First-principles data

With r²SCAN, we obtain for a Zn atom (bonded to 4 O; 3.37 Å from the defect) at an O vacancy holding one H (charge -1; as H on metal; the missing O was bonded to 3 In; nearest metals In at 1.8 Å, In at 1.9 Å, In at 2.1 Å, Ga at 3.5 Å and In at 3.7 Å) in amorphous indium gallium zinc oxide with an atomic ratio of In:Ga:Zn = 3:1:1 (remark: such values missed their lab check; a learned potential made the glass; it may ionize in a larger cell; metals trap two of the electrons, and in HSE06 such forms are almost never as stable as charge +1) an electric quadrupole interaction constant C_Q(⁶⁷Zn) of -12.1 MHz and an asymmetry parameter of the nuclear quadrupole interaction of 0.69. Calculations on Ru on Ti's site in TiC (Fm-3m) with PBEsol on r2SCAN geometries (remark: not checked against measurements) yield a solution energy of Ru relative to bulk Ru and bulk Ti of 3.14 eV. With r2SCAN + a Boltzmann size-effect model, we obtain for purple plague (AuAl<sub>2</sub>) ((110) top surface, current in that plane and perpendicular to [1-10], single crystal with fully diffuse surfaces) (remark: not checked against measurements; its bulk resistivity comes from a calculation that missed its lab check) a thin-film resistivity at 295 K and 5 nm thickness of 12.9 μΩ·cm, a thin-film resistivity at 295 K and 10 nm thickness of 9.84 μΩ·cm and a thin-film resistivity at 295 K and 20 nm thickness of 8.06 μΩ·cm. Calculations on the post-reaction complex for the gas-phase ligand metathesis MoOF<sub>4</sub> + SiH<sub>2</sub>Cl<sub>2</sub> → MoOClF<sub>3</sub> + SiH<sub>2</sub>ClF (singlet) with ωB97X-D3(BJ) yield a ΔS with respect to the free reactants at 298 K and 1 bar of -142.4 J/(mol K) and an overall charge on the first reactant's atoms by Hirshfeld (stockholder) partitioning of -0.05 e. Calculations on an O atom (bonded to 2 In and 1 Zn at 1.93 to 2.20 Å) in amorphous indium gallium zinc oxide with an atomic ratio of In:Ga:Zn = 1:2:1 (defect-free, quenched sample 1) with r²SCAN (remark: such values missed their lab check; a learned potential made the glass) yield an electric quadrupole coupling constant C_Q of the O-17 nucleus of 5.60 MHz and an asymmetry parameter of the nuclear quadrupole interaction of 0.64. With PBE0-D3(BJ) on r2SCAN+rVV10 geometries, we obtain for the reaction Si-O + NH3 → Si-NH2 + H-O of one molecule with one Si-O bond in porous OSG (SiCOH) with CH3/Si = 2/3 (Si<sub>27</sub>C<sub>18</sub>O<sub>45</sub>H<sub>54</sub> cell) (lowest found in a search over such bonds) (remark: the same calculation in r2SCAN+rVV10 missed its lab check on reaction energies; the glass is a bond-switching model) a ΔE<sub>rxn</sub> (vs. free molecule + empty glass, negative = favourable) of 0.12 eV. Calculations on NbP<sub>2</sub> (C2/m) with r2SCAN+rVV10//rev-vdW-DF2 (remark: not checked against measurements) yield a harmonic Gibbs free energy of formation at 200 °C from solid Nb and black phosphorus of -0.760 eV per atom, a harmonic Gibbs free energy of formation at 300 °C from solid Nb and black phosphorus of -0.753 eV per atom and a harmonic Gibbs free energy of formation at 400 °C from solid Nb and black phosphorus of -0.746 eV per atom. Calculations on an O atom (bonded to 3 In and 1 Ga; to 2 In and 1 Ga without the defect; 3.92 Å from the defect) at an O vacancy (charge +2; the missing O was bonded to 2 In and 1 Ga; nearest metals In at 2.1 Å, In at 2.4 Å, Ga at 2.6 Å, Ga at 3.6 Å and In at 3.7 Å) in amorphous In-Ga oxide (In:Ga = 1:1) with HSE06 on r2SCAN geometries (remark: such values missed their lab check; a learned potential made the glass; includes a lasting rearrangement of the glass) yield an electric quadrupole coupling constant C_Q of the O-17 nucleus of -1.81 MHz. With B3LYP-D4/C-PCM with no outer waters, we obtain for [TeO<sub>2</sub>(OH)<sub>4</sub>]2- (solvent: water) (octahedral, singlet) a harmonic frequency of the highest-energy normal mode of 3759 cm^-1. With PBE0-D3(BJ)/SMD//B3LYP-D4, we obtain for the cleavage of the Ga–O bond by aqueous F⁻ in the Ga(OH)<sub>2</sub>(H<sub>2</sub>O)-OGa(OH)<sub>2</sub>(H<sub>2</sub>O) cluster model of Ga<sub>2</sub>O<sub>3</sub> (3 further explicit waters, etchant at 1 mol/L, a path on which the metal first binds the new group) (remark: this method missed its lab check; the change with temperature is unreliable; the metal has fewer neighbors than in many solids, so may react far more easily than its film; the metal may hold too few waters; ωB97M-V's barriers on metals are below measured ones; forms with a further bridge, which can be much lower, were left out) a log10 of the pseudo-first-order Eyring rate constant per bond in s⁻¹ at 80 °C and 1 mol/L etchant of 6.4. With HISS, we obtain for H_i near the Si<sub>3</sub>N<sub>4</sub>/GaN interface, both polar faces of GaN (5.4 Å into the GaN from interface 2, the N face, (000-1), of GaN against Si3N4, bonded to 1 Ga + 1 N at charge +1, bonded to 3 Ga at charge -1, Fermi level at the VBM of GaN, against H2 molecules) (remark: one site in one model; not checked against measurements) a formation energy (q = +1) of -1.03 eV and a formation energy (q = -1) of 5.35 eV. Calculations on formation of cyclo[CH<sub>2</sub>CH<sub>2</sub>CH<sub>2</sub>CH<sub>2</sub>CHCH]* and H* from cyclo[CH<sub>2</sub>CH<sub>2</sub>CH<sub>2</sub>CH<sub>2</sub>CH<sub>2</sub>CH]* on the Ru(0001) facet with rev-vdW-DF2 (remark: not checked against measurements) yield a reaction energy with each species adsorbed separately of -0.46 eV. Calculations on N<sub>Al</sub> in wurtzite AlN (charge +1, spin 1/2, about Cs symmetry, nucleus: N with 1 N at 1.44 Å and 3 Al at 1.98 to 2.11 Å, 1.44 Å from the atom with the most spin) with HSE yield a nitrogen-14 hyperfine interaction tensor eigenvalue closest to zero of -3.09 MHz, a nitrogen-14 hyperfine interaction tensor eigenvalue with the middle absolute value of -3.90 MHz, a largest-magnitude principal component of the nitrogen-14 hyperfine interaction of 8.91 MHz and a core-polarization contribution to the ¹⁴N isotropic hyperfine coupling constant of -2.70 MHz. Calculations on MgO:Be (rock salt, 5 Be_Mg in 16 f.u.) (one quasi-random cell, stress-free, space group P1, pseudocubic axes a ≤ b ≤ c, single domain at 0 K and fixed strain) with r2SCAN+rVV10 with PBEsol's Born charges and ε∞ (remark: this method missed its lab check; r2SCAN+rVV10 misses the rise in permittivity seen in real (Be,Mg)O films) yield a lowest eigenvalue of ε(0) of 9.51, a middle eigenvalue of ε<sub>static</sub> of 10.5 and a largest principal static dielectric constant of 14.0. With HSE, we obtain for a complex of a Ga vacancy and added H near the a-SiO<sub>2</sub>/a-InGaZnO<sub>4</sub> heterointerface (2.6 Å into the amorphous InGaZnO4 from interface 1) (remark: one site in one model; this method missed its lab check) a Fermi contact coupling of 17O at the atom carrying the most spin, charge state +1 of -53.1 MHz. Calculations on the reaction [C5H9O2]* + Ru(EtCp)2 → EtCp* + [C5H9O2]Ru(EtCp) (Ru(EtCp)2 = bis(ethylcyclopentadienyl)ruthenium) at a full inhibitor layer of pivalic acid (bound by tBuCOOH + NH2* → C5H9O2* + NH3; 3.4 per nm²) on a-Si<sub>3</sub>N<sub>4</sub> with 4.3 NH<sub>2</sub>/nm² and 4.3 NH/nm² (1.16 nm² cell, gas at 10 Pa) with transition-state theory on HSE06-D3(BJ)//r2SCAN+rVV10 (remark: not checked against measurements; from a constrained structure, not a true saddle; its edge-sharing tetrahedra may be unusually reactive; one patch of a glass that a learned potential made; other bonds change too; the final products' energy is unknown; the slab has a lower form; with estimated vibrations) yield a lg(r<sub>net</sub> / s⁻¹) per site, competing pathways excluded, T = 150 °C of -111.4, a lg(r<sub>net</sub> / s⁻¹) per site, competing pathways excluded, T = 250 °C of -90.4 and a lg(r<sub>net</sub> / s⁻¹) per site, competing pathways excluded, T = 350 °C of -76.1. Calculations on the surface step MoO<sub>2</sub>I<sub>2</sub>* + B* → MoO<sub>2</sub>I* + BI* on the (110) face of molybdenum with harmonic transition-state theory on rev-vdW-DF2 (remark: this method missed its lab check on barriers) yield a common logarithm of the rate constant of the forward reaction in s⁻¹ per site, at 200 °C and unit coverages of 1.7, a common logarithm of the rate constant of the forward reaction in s⁻¹ per site, at 300 °C and unit coverages of 3.7 and a common logarithm of the rate constant of the forward reaction in s⁻¹ per site, at 400 °C and unit coverages of 5.1. Calculations on (dimethylamino)trimethylsilane adsorbed on bare amorphous HfO2 (1.19 nm² cell) with transition-state theory on optB88-vdW//r2SCAN+rVV10 (remark: not checked against measurements; one patch of a glass that a learned potential made) yield an Arrhenius activation energy E<sub>a</sub>,des for desorption of the intact molecule, T = 250 °C of 1.62 eV, a base-10 logarithm of the rate constant for desorption of the intact molecule in s⁻¹ at 150 °C of -0.3, a base-10 logarithm of the rate constant for desorption of the intact molecule in s⁻¹ at 250 °C of 3.4, a base-10 logarithm of the rate constant for desorption of the intact molecule in s⁻¹ at 350 °C of 5.9 and a base-10 logarithm of the rate constant for desorption of the intact molecule in s⁻¹ at 450 °C of 7.7. Calculations on Cl substituting for Sc at the Σ11 (113)[1-10] symmetric tilt grain boundary in L12 Al3Sc (one solute atom per 1.11 nm²) with GGA-PBEsol (remark: not checked against measurements; a lower, rearranged form isn't counted) yield a change in ideal work of separation per segregant atom, Rice-Wang thermodynamic model, segregant at its most favourable site on either fracture surface (negative if embrittling) of -2.31 eV. With optB88-vdW//rev-vdW-DF2, we obtain for the reaction Ti(CH3CH(CH3)O)4* + H* → Ti(CH3CH(CH3)O)3* + CH3CH(CH3)OH* on Al-terminated Al3Ti(110) (remark: this method puts whole depositions too far uphill) a reaction energy with each species adsorbed separately of 1.18 eV. With B2GP-PLYP-D3(BJ)//ωB97X-D3(BJ), we obtain for the gas-phase dissociative ionization e⁻ + WF4(NH2) → WF4 + NH2⁺ + 2 e⁻ (remark: not checked against measurements) an E<sub>th</sub> (thermochemical, 0 K) of 14.74 eV. Calculations on Si-O bond breaking by aqueous F⁻ etchant in the Si(OH)<sub>3</sub>-OGa(OH)<sub>2</sub>(H<sub>2</sub>O) cluster model of Ga silicate (3 further explicit waters, etchant at 1 mol/L, associative path) with PBE0-D3(BJ)/SMD//B3LYP-D4 (remark: this method missed its lab check; a lower path may exist; the metal has fewer neighbors than in many solids, so may react far more easily than its film; the metal may hold too few waters; forms with a further bridge, which can be much lower, were left out) yield an overall free-energy barrier ΔG‡ (25 °C, largest climb from the reactants or any earlier minimum) of 75.9 kJ mol⁻¹ and a log10 of the pseudo-first-order Eyring rate constant per bond in s⁻¹ at 25 °C and 1 mol/L etchant of -0.5. With PBE0-D3(BJ), we obtain for the gas-phase reaction AlMe2(dmp) → AlMe2 + dmp (dmp: 3-dimethylaminopropyl) an Al-C internuclear distance to the outgoing ligand in the undissociated reactant of 2.002 Å, an Al-N internuclear distance to the outgoing ligand in the undissociated reactant of 2.091 Å, a sum of Wiberg-Mayer bond orders to the leaving ligand of 1.12, a sum of Bader atomic charges over the leaving ligand in the reactant of -0.77 e and a vertical bond dissociation energy, electronic energy only of 481 kJ mol⁻¹. Calculations on the Cl-loss channel forming CoClBr⁻ in DEA to gaseous CoCl<sub>2</sub>Br with PBE0-D3(BJ)//ωB97X-D3(BJ) (remark: not checked against measurements) yield an E<sub>th</sub> (thermochemical, 0 K) of -0.51 eV. Calculations on the reaction Zr-O + H2 → Zr-H + H-O of one molecule with one Zr-O bond in glassy ZrO<sub>2</sub> (at one 2.01 Å bond picked for a low transition state, with the attacked Zr bonded to 7 O, and the leaving O to 2 Zr at an angle of 150° to the bond) with r2SCAN+rVV10 (remark: barely checked against measurements; a learned potential made the glass; other bonds change too; probably about 0.2 eV too low, to judge by coupled cluster on molecules; the search is unsure in glasses with a metal; the attacked bond doesn't fully break) yield a barrier height ΔE‡ relative to the infinitely separated molecule and glass of 0.87 eV and a barrier to reaction from the molecule's energetically most favourable state beside the bond of 0.60 eV. Calculations on P42/nmc ZrO<sub>2</sub> containing 6.25 cation% Sc, compensating O vacancies on 1.56% and further uncompensated O vacancies on 1.56% of the O sites (stress-free, one quasi-random Zr30Sc2O62 cell) with r2SCAN+rVV10 (remark: this method missed its lab check) yield a ΔE relative to the polar Pca2_1 phase of 5.1 meV per formula unit. With optB86b-vdW, we obtain for an antiparallel bilayer of PtSe2 on HfS2 sliding from AbC AcB to AbC BaC stacking (sites lettered from the bottom, anions in capitals, strained to a common lattice) (remark: not checked against measurements) a lattice constant of 3.659 Å, a change in the vacuum-to-vacuum electric potential difference, top minus bottom of -96.5 mV and a switchable 2D polarisation (half the magnitude of the change in vertical dipole per unit area) of 0.427 pC/m. With HSE06 ΔSCF on r2SCAN+rVV10 geometries, we obtain for a surface O atom (bonded to Ga, Zn and In, and to In of the adsorbate; 1.8 Å below the adsorbate-free surface's top heavy atom) beside intact adsorbed InCl3 on pristine surface of amorphous InGaZnO<sub>4</sub> (coverage 0.86 per nm²) (remark: its lab check passed, but had no case like this; one small patch, and a learned potential made the glass) an O 1s binding energy (referenced to the vacuum level of the adsorbate-free surface, calibrated to one measured line) of 536.50 eV and an E<sub>B</sub>(O 1s) − E<sub>B</sub>(substrate O 1s) of 0.46 eV. With r2SCAN+rVV10, we obtain for the band of the bend of GeH bonded to two Ge and two Si (2 modes per cell) at the reacting site after the step GeH3* → GeH* + H2(g) (at two bonded surface atoms (Ge-GeH3 and Ge-H)) on otherwise hydrogen-terminated Si(110) surface (1.3 nm² cell) (remark: not checked against measurements; this method's intensities are noisy on Si and Ge, and weak ones by twofold or more; the product may have lower forms) an infrared intensity I<sub>⊥</sub> (per cell, field perpendicular to the surface plane) of 0.1 km/mol. With rev-vdW-DF2//r2SCAN+rVV10, we obtain for the reaction SiH3* → SiH2* + H* (decomposition of an adsorbed fragment; the group's H moves to a surface Si atom that is three or more bonds from its site, and its Si atom bonds to a surface Ge atom that is two bonds from its site) at the two atoms of one dimer (Si-SiH3 and Si-H) on otherwise clean Si0.5Ge0.5(001)-2×1, strained to the lattice of Si (−2.0%) (2.36 nm² cell) (remark: r2SCAN+rVV10 missed its lab check on barriers; a spin crossing wasn't calculated; a state with two lone dangling bonds may have a lower, spin-polarized form; a structure isn't fully relaxed; one random arrangement of the alloy; the reference surface relaxed to a lower form) an activation energy E<sub>a</sub> of 1.17 eV and a reverse barrier of 0.98 eV. With r2SCAN + a Boltzmann size-effect model, we obtain for AuAl (P21/m) ((011) top surface, current along [100], single crystal with fully diffuse surfaces) (remark: not checked against measurements; its bulk resistivity comes from a calculation that missed its lab check) a thin-film resistivity at 295 K and 5 nm thickness of 30.5 μΩ·cm, a thin-film resistivity at 295 K and 10 nm thickness of 24.9 μΩ·cm and a thin-film resistivity at 295 K and 20 nm thickness of 21.7 μΩ·cm. With r2SCAN+rVV10, we obtain for the reaction Mo(CO)6 → Mo(CO)5* + CO at a full inhibitor layer of butyl(dimethylamino)dimethylsilane (bound by SiMe2(nBu)(NMe2) + H* → SiC6H15* + C2H7N; 2.7 per nm²) on amorphous Al<sub>2</sub>O<sub>3</sub> with 7.2 OH/nm² (1.11 nm² cell) (remark: not checked against measurements; from a constrained structure, not a true saddle; one patch of a glass that a learned potential made; the slab has a lower form) an apparent activation energy relative to the separated reactants of 5.24 eV and an activation energy from the adsorbed state of 5.72 eV.